Computed values

isolated Ta atom on free-standing monolayer 1H-MoS2 containing a tilt grain boundary of misorientation angle 21.8° made of 5- and 7-membered rings with Mo-Mo homoelemental bonds, at the saddle point for penetration through the sheet by r²SCAN+rVV10 => vertical distance from the sheet midplane 0.37 Å, QB(Ta) 1.48 e, Hirshfeld moment on Ta 0.04 μB, total spin moment M_tot 1 μB, shortest Ta-S distance 2.40 Å, shortest Ta-Mo distance 2.57 Å
single Sr atom on freestanding 1H-phase WS2 monolayer with two S vacancies on opposite faces at nearest sites, as adsorbed by r²SCAN+rVV10 (remark: this method missed its lab check) => vertical distance from the sheet midplane 2.81 Å
single Re atom on freestanding 1H-phase MoS2 monolayer with two S vacancies on opposite faces at nearest sites, as adsorbed by r²SCAN+rVV10 (remark: this method missed its lab check) => vertical distance from the sheet midplane 1.40 Å
one Zr atom on free-standing monolayer 1H-MoS2 with a vacancy of one Mo and all its six S neighbours, at the transition state for passing through by r²SCAN+rVV10 (remark: the saddle is unconfirmed) => vertical distance from the sheet midplane 0.17 Å, QB(Zr) 1.18 e, Hirshfeld moment on Zr 0.15 μB, total spin moment M_tot 2 μB, shortest Zr-Mo distance 2.99 Å, energy required to deform the sheet 0.26 eV
isolated Mn adatom on free-standing graphene containing a Stone-Wales defect, at the saddle point for penetration through the sheet by r²SCAN+rVV10 => vertical distance from the sheet midplane 1.00 Å, QB(Mn) 1.14 e, Hirshfeld moment on Mn 2.67 μB, total spin moment M_tot 3 μB, shortest Mn-C distance 1.89 Å, energy required to deform the sheet 7.19 eV
Zr on free-standing 1L h-BN with a V_B whose 3 under-coordinated rim atoms are replaced by O, at the saddle point for penetration through the sheet by r²SCAN+rVV10 (remark: the highest hop lies on one face, not in the crossing) => vertical distance from the sheet midplane 1.88 Å, QB(Zr) 1.02 e, Hirshfeld moment on Zr 1.63 μB, total spin moment M_tot 2 μB, shortest Zr-O distance 1.98 Å, shortest Zr-B distance 2.23 Å
Ag (single atom) / free-standing 1L h-BN with tetravacancy (1 N + 3 adjacent atoms missing), at the saddle point for penetration through the sheet by r²SCAN+rVV10 => vertical distance from the sheet midplane 0.12 Å, QB(Ag) 0.94 e, Hirshfeld moment on Ag 0.01 μB, total spin moment M_tot 1 μB, shortest Ag-N distance 1.97 Å, shortest Ag-B distance 2.46 Å
single-atom Sn on a free-standing graphene monolayer with a C divacancy, at the global energy minimum by r²SCAN+rVV10 => vertical distance from the sheet midplane 0.46 Å, QB(Sn) 1.58 e, Hirshfeld moment on Sn 0.00 μB, total spin moment M_tot 0 μB, shortest Sn-C distance 2.05 Å
Cr adatom on free-standing 1L 1H-MoSe2 with a MoSe6 nanopore (one Mo and all six Se bonded to it absent), at the global energy minimum by r²SCAN+rVV10 (remark: a lower state that displaces an atom of the sheet isn't counted) => vertical distance from the sheet midplane 0.00 Å, QB(Cr) 0.56 e, Hirshfeld moment on Cr 4.08 μB, total spin moment M_tot 0 μB, shortest Cr-Mo distance 3.06 Å
one Zr atom on suspended single-layer 1H-WS2 containing one W vacancy, as adsorbed by r²SCAN+rVV10 (remark: this method missed its lab check) => vertical distance from the sheet midplane 0.00 Å
one Sr atom on free-standing pristine monolayer GaS, at its deepest site by r²SCAN+rVV10 => vertical distance from the sheet midplane 4.07 Å, QB(Sr) 1.56 e, Hirshfeld moment on Sr 0.00 μB, total spin moment M_tot 0 μB, shortest Sr-S distance 2.71 Å
one strontium atom on an unsupported, defect-free monolayer of 1H-MoS2, at the saddle point for penetration through the sheet by r²SCAN+rVV10 => vertical distance from the sheet midplane 0.30 Å, QB(Sr) 1.28 e, Hirshfeld moment on Sr 0.01 μB, total spin moment M_tot 0 μB, shortest Sr-S distance 2.63 Å, shortest Sr-Mo distance 3.02 Å